First-principles data

formula & symmetry & system & lab value & functional & remark & electron band mass [m₀] \\
\hline
ordered CuGa0.5Al0.5O2 & P-3m1, trigonal & - & - & LDA+U & - & 0.51 \\
ordered Cd0.2Hg0.2Zn0.6S & R3m, rhombohedral & -0.8% biaxial strain in the (0001) plane & - & WC & - & 0.12 \\
IPZn2 & P3m1, trigonal & - & - & PBE+D3(BJ) & - & 0.18 \\
cinnabar (HgS) & - & -1% biaxial strain in the (0001) plane & unstrained HgS (β, F-43m): electron mass 0.028 m_e & DFT-LDA & - & 0.70 \\
ordered Hf0.5Zr0.5O2 & Pmmn, orthorhombic & +6.75% shear strain between [100] and [001] & - & DFT (PBEsol) & doubtful: the differences between the cells may be largely numerical noise or rounding & 0.90 \\
CaPbTe2 & P4/mmm, tetragonal & +2.4% biaxial strain in the (001) plane, other dimensions held & - & optB88-vdW & - & 0.15 \\
zinc-blende InP & - & - & electron mass 0.08 m_e (300 K) & WC & - & 0.04 \\
BeF4Pb & Pnma, orthorhombic & at 1 GPa & - & DFT-LDA & - & 0.77 \\
Li6BiAs & P4/mmm & - & - & DFT-LDA & - & 0.36 \\
ordered In0.75Ga0.25S & P3m1, trigonal & - & - & DFT-LDA & - & 0.12 \\
O2Ti-B & - & - & O2Ti (anatase, I41/amd): electron mass 1 m_e (single crystal) & DFT (PBEsol) & - & 2.01 \\
CsLi3S2 & P-3m1 & +2% biaxial strain in the (0001) plane & - & PW91 & - & 0.44 \\
B2Ga3N5 & I-4m2, tetragonal & +4.5% shear strain between [001] and [110] & - & DFT (PBEsol) & - & 0.44 \\
ordered YSc0.5In0.5N2 & I-4m2, tetragonal & - & - & AM05 & - & 0.30 \\
C2SiTi & P6_3mc, hexagonal & -3% uniaxial strain along [1-100] & - & PW91 & - & 0.40 \\
ordered YSc1.5In0.5N3 & P3m1, trigonal & on the lattice of Y2Sc3GaN6 & - & DFT (PBEsol) & - & 0.30 \\